Calculated properties

[mBEEF] Cr-Al compound CrAl (space group Fd-3m): formation energy = -0.15 eV per atom
[DFT (r2SCAN)] calcium hafnium tin oxide (Ca3HfSnO7) (space group I4mm): formation energy = -3.02 eV per atom
[DFT (PBEsol)] La9Ru2Sn3 (space group P-3m1): formation energy = -0.44 eV per atom
[RPA@r²SCAN] Al-Ga compound AlGa2 (space group I4/mmm): formation energy = 0.07 eV per atom
[PET-OMAD-S (machine-learned potential)] NbTaS2Se2 (space group C2/m) (remark: doubtful: it includes the strain energy of another functional's geometry): formation energy = -0.97 eV per atom
[DFT (PBEsol)] TiVCu (space group Cmmm): formation energy = 0.01 eV per atom
[MACE-MPA-0 (machine-learned potential)] TiZn2Al5 (space group C2/m) (remark: doubtful): formation energy = -0.18 eV per atom
[MACE-MPA-0 (machine-learned potential)] Fe-Cu compound Fe3Cu5 (space group P2/m): formation energy = 0.16 eV per atom
[hybrid DFT (HSE06)] titanium niobium selenide (Ti3NbSe8) (space group P-3m1) (remark: doubtful: it includes the strain energy of another functional's geometry): formation energy = -1.18 eV per atom
[DFT (PBEsol)] ordered Mg0.5Zn0.5Te0.125S0.125Se0.75 (space group Cm): formation energy = -0.90 eV per atom
[rev-vdW-DF2] ordered In0.75Ga0.25Se (space group P3m1): formation energy = -0.49 eV per atom
[r²SCAN+rVV10] NiGe2SeTe2 (space group I4/mmm) (remark: not the ground state; doubtful: it includes the strain energy of another functional's geometry): formation energy = 0.06 eV per atom
[DFT (r2SCAN)] ScGaGe (space group Cmcm): formation energy = -0.58 eV per atom
[rev-vdW-DF2] GeSi4C (space group P3m1): formation energy = 0.36 eV per atom
[PBEsol+D3] CsHgZn3As3 (space group Pmm2): formation energy = -0.18 eV per atom
[hybrid DFT (HSE06)] SnSiO3 (space group R3m): formation energy = -1.76 eV per atom